Computed values

[rMS-RPBEl] Cs3 Ir1 O4 [I4/mmm]: largest spin moment on one atom = 0.935 μB